With r2SCAN, we obtain for the Nb_Rh defect in fcc Rh (remark: the same calculation in PBEsol missed its lab check) an isotropic principal value of the elastic dipole (positive if it expands the crystal) of 6.2 eV.

With RPBE, we obtain for the Rh_Cu defect in fcc Cu (remark: the same calculation in PBEsol missed its lab check) an isotropic principal value of the elastic dipole (positive if it expands the crystal) of 2.0 eV.

Calculations on the Pt_Nb defect in body-centered cubic Nb with PBEsol (remark: this method missed its lab check) yield an isotropic principal value of the elastic dipole (positive if it expands the crystal) of -4.7 eV.

With RPBE, we obtain for the v_N defect in cubic ZrN (remark: not checked against measurements) an isotropic principal value of the elastic dipole (positive if it expands the crystal) of 0.5 eV.

Calculations on the Ir_Ni defect in CaF2-type NiSi2 with r2SCAN (remark: not checked against measurements) yield an isotropic principal value of the elastic dipole (positive if it expands the crystal) of 6.0 eV.

With PBEsol, we obtain for the S_Co defect in fcc Co (remark: the same calculation in RPBE missed its lab check) an isotropic principal value of the elastic dipole (positive if it expands the crystal) of 0.6 eV.

With RPBE, we obtain for the Pt_Au defect in face-centered cubic Au (remark: the same calculation in PBEsol missed its lab check) an isotropic principal value of the elastic dipole (positive if it expands the crystal) of -2.3 eV.

With HSE06, we obtain for the Mn_Si defect in Si-I (in its lowest form at each charge) an isotropic principal value of the elastic dipole (positive if it expands the crystal) (charge -2, Fermi level at the valence band top) of 4.3 eV.

With r2SCAN, we obtain for the Sb_Ge defect in diamond-cubic Ge (in its lowest form at each charge) an isotropic principal value of the elastic dipole (positive if it expands the crystal) (charge +1, Fermi level at the valence band top) of 5.9 eV.

Calculations on N on B's site in BN (F-43m) (in its lowest form at each charge) with DD-r2SCAN (remark: not checked against measurements) yield an isotropic principal value of the elastic dipole (positive if it expands the crystal) (charge +2, Fermi level at the valence band top) of -0.3 eV.

Calculations on Fe on Ag's site in Ag (Fm-3m) with PBEsol (remark: this method missed its lab check) yield an isotropic principal value of the elastic dipole (positive if it expands the crystal) of -2.8 eV.

With r2SCAN, we obtain for the Pt_Mo defect in body-centered cubic Mo (remark: the same calculation in PBEsol missed its lab check) an isotropic principal value of the elastic dipole (positive if it expands the crystal) of -0.7 eV.

Calculations on the v_F defect in CaF2 (Fm-3m, no. 225) (in its lowest form at each charge) with r2SCAN (remark: not checked against measurements) yield an isotropic principal value of the elastic dipole (positive if it expands the crystal) (charge -1, Fermi level at the valence band top) of 4.8 eV.

With PBEsol, we obtain for the W_Al defect in alpha-Al (remark: this method missed its lab check) an isotropic principal value of the elastic dipole (positive if it expands the crystal) of -2.6 eV.

With HSE06, we obtain for Al on As's site in zinc-blende AlAs (F-43m) (in its lowest form at each charge) (remark: not checked against measurements) an isotropic principal value of the elastic dipole (positive if it expands the crystal) (charge +1, Fermi level at the valence band top) of 5.1 eV.

Calculations on the As_B defect in cubic BAs (in its lowest form at each charge) with HSE06 (remark: not checked against measurements) yield an isotropic principal value of the elastic dipole (positive if it expands the crystal) (charge +1, Fermi level at the valence band top) of 16.0 eV.

Calculations on Ir on C's site in C (Fd-3m) (in its lowest form at each charge) with DD-r2SCAN yield an isotropic principal value of the elastic dipole (positive if it expands the crystal) (charge +1, Fermi level at the valence band top) of 39.0 eV.

Calculations on the Se_C defect in 3C-SiC (F-43m, no. 216) (in its lowest form at each charge) with r2SCAN (remark: not checked against measurements) yield an isotropic principal value of the elastic dipole (positive if it expands the crystal) (charge +2, Fermi level at the valence band top) of 19.4 eV.

With PBEsol, we obtain for the Na_i defect in MgO (Fm-3m, no. 225) (in the lowest form on its migration path) (remark: a rival form or path lies close; not checked against measurements) an isotropic principal value of the elastic dipole (positive if it expands the crystal) (charge +1, Fermi level at the valence band top) of 20.7 eV.

With PBEsol, we obtain for Cd on Ta's site in rock-salt TaC (Fm-3m) (remark: not checked against measurements) an isotropic principal value of the elastic dipole (positive if it expands the crystal) of 8.9 eV.

With PBEsol, we obtain for the Sb_Ru defect in B2 RuAl (Pm-3m, no. 221) (remark: not checked against measurements) an isotropic principal value of the elastic dipole (positive if it expands the crystal) of 12.4 eV.

With PBEsol, we obtain for the Pd_Ta defect in alpha-Ta (remark: this method missed its lab check) an isotropic principal value of the elastic dipole (positive if it expands the crystal) of -4.7 eV.

With r2SCAN, we obtain for the Sb_Ni defect in CsCl-type NiAl (remark: not checked against measurements) an isotropic principal value of the elastic dipole (positive if it expands the crystal) of 17.6 eV.

With PBEsol, we obtain for the Ga_Ti defect in rock-salt TiN (Fm-3m, no. 225) (remark: not checked against measurements) an isotropic principal value of the elastic dipole (positive if it expands the crystal) of 1.6 eV.

Calculations on In on Pt's site in Pt (Fm-3m) with PBEsol (remark: this method missed its lab check) yield an isotropic principal value of the elastic dipole (positive if it expands the crystal) of 6.3 eV.

With PBEsol, we obtain for Cd on W's site in W (Im-3m) (remark: this method missed its lab check) an isotropic principal value of the elastic dipole (positive if it expands the crystal) of 5.0 eV.

Calculations on the Ge_Co defect in CaF2-type CoSi2 with r2SCAN (remark: not checked against measurements) yield an isotropic principal value of the elastic dipole (positive if it expands the crystal) of 13.0 eV.

Calculations on interstitial Mg in zinc-blende GaAs (F-43m) (in the lowest form on its migration path) with HSE06 (remark: a rival form or path lies close; the same calculation in r2SCAN missed its lab check) yield an isotropic principal value of the elastic dipole (positive if it expands the crystal) (charge +2, Fermi level at the valence band top) of 9.5 eV.

With RPBE, we obtain for the Co_Fe defect in ferrite (Fe) (remark: this method missed its lab check) an isotropic principal value of the elastic dipole (positive if it expands the crystal) of 1.5 eV.

Calculations on the Cd_Ni defect in fcc Ni with RPBE (remark: this method missed its lab check) yield an isotropic principal value of the elastic dipole (positive if it expands the crystal) of 9.9 eV.

With HSE06, we obtain for a nearest-neighbor v_Ga–Al_Ga pair in zinc-blende GaP (in the lowest form on its migration path) (remark: a rival form or path lies close; not checked against measurements) an isotropic principal value of the elastic dipole (positive if it expands the crystal) (charge -3, Fermi level at the valence band top) of -6.3 eV.

With DD-r2SCAN, we obtain for a vacancy of O in Cu2O (Pn-3m) (in its lowest form at each charge) (remark: not checked against measurements) an isotropic principal value of the elastic dipole (positive if it expands the crystal) (charge 0) of -14.9 eV.